Computed values

Compound, Symmetry, System, Theory, Remark, "Defect formation energy of dissolved K, chemical potentials fixed by bulk K and bulk Mo [eV]"
Mo2C, "Pbcn, #60", K substituting for Mo, optB86b-vdW on r2SCAN geometries, not checked against measurements, 5.67